Computed values

TbPdGe (Pnma) by r2SCAN → formation energy E$_{f}$ of the most favorable swap defect between two different elements 1.13 eV
Y$_{2}$Co$_{2}$Ga (Immm), elements: metals by r2SCAN → formation energy E$_{f}$ of the most favorable swap defect between two different elements 0.16 eV
A15 Nb$_{3}$Te by r²SCAN+rVV10 → formation energy E$_{f}$ of the most favorable swap defect between two different elements 2.13 eV
Ca$_{2}$OsSi$_{2}$ (C2/m) by r2SCAN → formation energy E$_{f}$ of the most favorable swap defect between two different elements 2.01 eV
BaCuInS$_{3}$ (Cmcm), elements: metals by r2SCAN → formation energy E$_{f}$ of the most favorable swap defect between two different elements 1.00 eV
Sc$_{2}$Ni$_{2}$In (P4/mbm), elements: metals by PBEsol → formation energy E$_{f}$ of the most favorable swap defect between two different elements 1.50 eV
Ho$_{6}$Ni$_{2}$Ga (Immm) by r2SCAN → formation energy E$_{f}$ of the most favorable swap defect between two different elements 0.39 eV
LuAl$_{3}$C$_{3}$ (P6$_{3}$/mmc) by r2SCAN → formation energy E$_{f}$ of the most favorable swap defect between two different elements 3.52 eV
SiAs (P63/mmc), elements: metals by r2SCAN → formation energy E$_{f}$ of the most favorable swap defect between two different elements 1.55 eV
LiBaP (P6$_{3}$/mmc) by r2SCAN (remark: another defect is cheaper) → formation energy E$_{f}$ of the most favorable swap defect between two different elements 2.42 eV
YCo2B2 (I4/mmm), elements: metals by r2SCAN → formation energy E$_{f}$ of the most favorable swap defect between two different elements 3.56 eV
Ag$_{3}$Sb$_{4}$Te$_{8}$ (R-3m), elements: metals by r²SCAN+rVV10 → formation energy E$_{f}$ of the most favorable swap defect between two different elements 0.58 eV